Compound & Symmetry & Case & Functional & Remark & Result \\
\hline
Ag(111) whose terrace holds 3.5 Cl atoms per nm² & - & etch step *AgCl + *Cl → AgCl2(g) (the Ag is an adatom, and takes Cl from the terrace), 1.15 nm^2 surface supercell & r2SCAN+rVV10 & the open-shell product is less sure & ZPE correction to the reaction energy toward the non-interacting products -0.01 eV \\
an isolated pair of neutral S and Au atoms & - & lowest electronic state found, relative to the separate atoms & scalar-relativistic LDA & not checked against measurements & two-body interaction energy at 0.3 Å separation 7400.1 eV; two-body interaction energy at 0.35 Å separation 4972.5 eV; two-body interaction energy at 0.4 Å separation 3451.0 eV; two-body interaction energy at 0.45 Å separation 2443.5 eV; two-body interaction energy at 0.5 Å separation 1766.8 eV; two-body interaction energy at 0.6 Å separation 985.6 eV \\
Mo(NMe2)4 adsorbed on Co(0001), with a full layer of H in fcc hollows & - & adsorbed as the whole molecule, 1.19 per square nanometre & r2SCAN+rVV10 & not checked against measurements & E$_{slab}$+ads − E$_{slab}$ − E$_{ads}$,free -1.27 eV \\
YCo2B2 & I4/mmm & - & HSE06 & not checked against measurements & total Fermi surface area, summed over both spins 20.1 Å⁻²; average carrier speed at the Fermi level 6.79 ×10⁵ m/s; g(E$_{F}$), electronic density of states per atom at the Fermi level 0.242 states/(eV atom) \\
MoI3 adsorbed on Si-terminated Mo3Si(110) & - & - & RPBE//rev-vdW-DF2 & the same calculation in rev-vdW-DF2 missed its lab check & chemisorption or physisorption energy (negative if bound) -3.32 eV; ΔE$_{f}$ (vs. Mo(s), HI(g), H$_{2}$(g)) -2.97 eV \\
reaction TiBr* + H* → Ti* + HBr* on Si-terminated C54-TiSi2(111) & - & - & r2SCAN+rVV10//rev-vdW-DF2 & the same calculation in rev-vdW-DF2 missed its lab check; the top lies below the separated reactants or products & reaction barrier referenced to the separately adsorbed reactants 2.23 eV \\
C15 YIr$_{2}$ & - & after r2SCAN structural relaxation & HSE06 & - & average carrier speed at the Fermi level 4.11 ×10⁵ m/s \\
Mn + Te system (two neutral atoms in free space) & - & lowest state found, impact parameter b = 0, vs. E$_{cm}$ & scalar-relativistic Hartree-Fock & not checked against measurements & closest-approach distance at 1000 eV 0.618 Å; closest-approach distance at 3000 eV 0.4408 Å \\
interstitial H in amorphous In-Ga-Zn-O with an In:Ga:Zn atomic ratio of 2:1:2 & - & 161-atom supercell, sample 1, E$_{F}$ at the CBM, referenced to ½H$_{2}$ & HSE06 (relaxed in HSE06) & a learned potential made the glass; not checked against measurements & lowest defect formation energy over all sites, charge state +1 -1.03 eV; lowest formation energy over sites at charge -1, considering only hydride configurations at -1 1.05 eV \\
amorphous InGaZnO4 of low density (5.53 g/cm³) & - & O atom (bonded to 1 In and 2 Ga; 2.21 Å from the defect) at interstitial H (charge +1; as a hydroxyl; nearest metals Ga at 2.3 Å, Zn at 2.6 Å, Zn at 2.7 Å, Ga at 2.9 Å and In at 3.1 Å) & LAK on r2SCAN geometries & such values missed their lab check; a learned potential made the glass & ¹⁷O quadrupole coupling C_Q (eQV_zz/h) 4.60 MHz \\
HI(ad) → H(ad) + I(ad) on IrSi(011) (Si termination, b < a < c) & - & - & harmonic transition-state theory on optB88-vdW//rev-vdW-DF2 & the same calculation in rev-vdW-DF2 missed its lab check on barriers; the saddle is mainly another motion than the bond's breaking & log10 k$_{f}$(200 °C) in s⁻¹ 12.0; log10 k$_{f}$(300 °C) in s⁻¹ 12.2; log10 k$_{f}$(400 °C) in s⁻¹ 12.3; common logarithm of the rate constant of the back reaction in s⁻¹ per site, at 300 °C and unit coverages 1.4; log10 of the reactive sticking coefficient at 300 °C 0.0 \\
gas-phase reaction La(NH2)3 → La(NH2)2 + NH2 & - & - & a collision-limit estimate on ωB97M(2)//PBE0-D3(BJ) & not checked against measurements & log₁₀ of the upper-bound high-pressure-limit rate coefficient in s⁻¹ at 200 °C -24.0; log₁₀ of the upper-bound high-pressure-limit rate coefficient in s⁻¹ at 300 °C -16.6; log₁₀ of the upper-bound high-pressure-limit rate coefficient in s⁻¹ at 400 °C -11.4 \\
zinc-blende GeSi & F-43m & Re on Si's site & DD-RSH-CAM & unreliable, as a larger cell changes the relaxation energy greatly & ⟨ħω⟩ (e⁻ capture, initial q = 0) 30 meV \\
a-In–Ga–Zn–O with cation ratio In:Ga:Zn = 3:1:1 & - & O atom (neighbours Ga at 1.89 Å (which has 4 O), Zn at 1.91 Å (5 O), In at 2.11 Å (5 O), In at 2.29 Å (5 O)), non-defective cell, melt-quench realization 4 & r2SCAN ΔSCF & not checked against measurements; a learned potential made the glass & oxygen 1s core-level binding energy minus its mean value in the film without defects 0.54 eV \\
the reaction Al(N(CH3)2)Br* → AlBr* + N(CH3)2* on Al-terminated Al3Ti(110) & - & - & optB88-vdW//rev-vdW-DF2 & the same calculation in rev-vdW-DF2 missed its lab check & intrinsic activation energy of the surface step, from the adsorbed reactant 0.99 eV \\
a free-standing (110) film of 4 cation layers cut from rutile (P42/mnm) GeO2 & - & 2×1 cell, with 1 H2O taken up on each face per 36 Å² cell & r2SCAN+rVV10 & not checked against measurements; sensitive to the arrangement of H; the k-mesh can miss a band edge & average ionization potential of the two surfaces 7.27 eV; χ (mean of both faces) 4.75 eV; calculated band gap (counting any surface states) 2.52 eV \\
wz-ZnO with a cation-site Be concentration of 25% & - & fully relaxed, single Zn$_{36}$Be$_{12}$O$_{48}$ SQS & r2SCAN+rVV10 & the same calculation in HSE06 missed its lab check & calculated band gap (counting any defect levels) 2.09 eV \\
WCl5 adsorbed on dried amorphous SiO2, with strained, exposed Si and 1.4 free OH per nm² & - & coverage 0.69 per nm², intact & r2SCAN+rVV10 & one small patch, and a learned potential made the glass; the surface is metastable, as it has a lower form; at best metastable, as a reacted form is lower in r2SCAN+rVV10; a bond of the surface opens & shortest W-O bond length between adsorbate and surface 1.93 Å; d$_{min}$(H···Cl) for O-H···Cl hydrogen bonds donated by the surface 2.08 Å; largest Δd(W-Cl) on adsorption 0.152 Å \\
cubic Ge (germanium) & Fd$\bar{3}$m, no. 227 & Au interstitial at the (111) coherent twin boundary, charge state +1 & r2SCAN (VASP) & - & QTAIM charge of Au at the energetically most favorable site in the fault -0.4 e; closest gold–germanium contact at the energetically preferred site inside the fault 2.533 Å; Q$_{Bader}$(Au), far from the fault -0.4 e; shortest Au–Ge bond length far from the fault 2.547 Å \\
a-In–Ga–Zn–O with cation ratio In:Ga:Zn = 1:1:4 & - & In atom (bonded to 5 O at 2.05 to 2.15 Å), non-defective cell, melt-quench realization 1 & LAK on r2SCAN geometries & such values missed their lab check, which had only other elements; a learned potential made the glass & quadrupole coupling constant C_Q of ¹¹⁵In 206 MHz \\
non-crystalline Hf$_{2}$Si$_{2}$O$_{5}$N$_{2}$ & - & reaction Si-N + HF → Si-F + H-N of one molecule with one Si-N bond, at one 1.71 Å bond picked for a low transition state, with the attacked Si bonded to 1 O and 3 N, and the leaving N to 1 Si and 2 Hf at angles of 122° and 130° to the bond & r2SCAN+rVV10 & a learned potential made the glass; the molecule splits at another bond first; the attacked bond doesn't fully break & ZPE correction to ΔE$_{rxn}$ (relative to the separated gas molecule and glass) 0.12 eV \\
amorphous In2O3 & - & O atom (bonded to 4 In; 3.74 Å from the defect) at interstitial H (charge +1; as a hydroxyl; nearest metals In at 2.6 Å, In at 2.6 Å, In at 2.8 Å, In at 2.8 Å and In at 3.5 Å) & HSE06 on r2SCAN geometries & such values missed their lab check; a learned potential made the glass & ¹⁷O quadrupole coupling C_Q (eQV_zz/h) -3.16 MHz \\
CHF3 adsorbed on bare monoclinic ZrO2(-111) & - & coverage 0.75 per nm², intact & rev-vdW-DF2//r2SCAN+rVV10 & not checked against measurements & E$_{slab}$+ads − E$_{slab}$ − E$_{ads}$,free -0.55 eV \\
SiO2 on the polar faces of 4H-SiC (model 2) & - & Si atom (bonded to 3 C at 1.98 to 2.00 Å; 0.0 Å from the defect's centre; 0.5 Å into the 4H-SiC from the interface at the Si face (0001) of 4H-SiC) at a Si dangling bond (backed by three C) (charge -1; 0.5 Å into the 4H-SiC from the interface at the Si face (0001) of 4H-SiC) in a stack & r2SCAN ΔSCF on HSE06 geometries & atoms' shifts narrowly missed their lab check; one small model of the interface; the frozen core made Si's shifts 12% too large in test molecules & Si 2p core-level shift (CLS) referenced to the same atom in the defect-free cell -2.03 eV \\
reaction NiCp2(g) + SiH3CH3(g) → NiSi(s) + 11/5 CpH(g) + 7/5 H2(g) & - & - & ωB97M-V with measured sublimation enthalpies and rev-vdW-DF2's formation energy of the solid & this method missed its lab check & enthalpy of reaction at 298 K -1.02 eV \\
monoclinic P21/c HfO$_{2}$ with 18.8% cation-site Er doping and 4.69% of O sites vacant for charge compensation & - & fully relaxed, single Hf$_{26}$Er$_{6}$O$_{61}$ SQS & PBEsol & not checked against measurements & average high-frequency dielectric constant ε$_{∞}$ 4.75 \\
Cl substituting for Ir at the metastable form of the coincidence interface of IrAl(110) with O-terminated α-quartz SiO2(0001) & - & one solute atom per 1.27 nm², matched at 10:6 surface cells, rotated by 0°, SiO2 strained by 1.4% and -0.6% & RPBE & the same calculation in r2SCAN missed its lab check; an idealized interface, with no sites tried inside the SiO2; the partner has distorted; the clean interface may be only metastable; the conductor would break within itself first; the fracture surfaces are metastable; the bare oxygen-rich face may have a lower form & solute-induced change in the work of separation per solute atom in the Rice-Wang model, solute on the IrAl side after fracture (negative = embrittling) -1.48 eV \\
gas-phase reaction CoF2 + H2 → CoHF + HF & - & - & ωB97M-V//PBE0-D3(BJ) & not checked against measurements; the saddle lies below the separated products; oxidative addition wasn't searched & one-step enthalpic barrier at 298 K, measured from the isolated reactants 92.5 kJ mol⁻¹; one-step free-energy barrier at T = 298 K and p = 1 bar, measured from the isolated reactants 119 kJ mol⁻¹; one-step free-energy barrier at T = 500 K and p = 1 bar, measured from the isolated reactants 138 kJ mol⁻¹; one-step free-energy barrier at T = 700 K and p = 1 bar, measured from the isolated reactants 159 kJ mol⁻¹ \\
decomposition of adsorbed SiHCH$_{3}$ to adsorbed CH$_{3}$ and adsorbed SiH on the Ni(111) surface & - & - & optB88-vdW//rev-vdW-DF2 & the same calculation in rev-vdW-DF2 missed its lab check & intrinsic activation energy of the surface step, from the adsorbed reactant 1.00 eV \\
ferroelectric o-phase (Pca21) Hf$_{0.5}$Zr$_{0.5}$O$_{2}$ (111) layer between two grounded Ru (0001) contacts & - & 6 cation planes thick, ordered alloy, hcp Ru strained to fit the film, abrupt single-domain model, polarization counted from cubic fluorite, polarized from bottom to top, with one added H atom in the bottom electrode, one per 45 Å², neutral cell & PBEsol on r2SCAN+rVV10 geometries & not checked against measurements & formation energy of the added H (relative to H2 at 0 K, uncorrected) 0.02 eV \\
GaP (gallium phosphide) & - & H at an interstitial site, charge 0, spin 1/2, about C3v symmetry, nucleus: P with 1 H at 1.50 Å and 4 Ga at 2.38 to 2.63 Å, 2.63 Å from the atom with the most spin & r2SCAN on HSE06 geometries & this charge is never the stable one; the isotropic part lacks core polarization & ³¹P Fermi contact hyperfine constant 143 MHz; ³¹P dipolar HFC A$_{dip}$ (A∥ = A$_{iso}$ + 2A_dip) -16.3 MHz \\
oxygen vacancy (V_O) close to the interface between amorphous SiO$_{2}$ and amorphous InGaZnO$_{4}$ (model 2) & - & 4.4 Å from interface 2 in a-InGaZnO$_{4}$, coordinated by 1 Ga, 1 In and 1 Zn & TASK & one site in one model; shallow levels aren't counted; the defect moves or rebonds away from this site; a lower structure may be missing & thermodynamically stable charge state with E$_{F}$ at the valence band maximum of amorphous InGaZnO$_{4}$ 2 e; q at E$_{F}$ = E$_{CBM}$ of amorphous InGaZnO$_{4}$ 0.00 e \\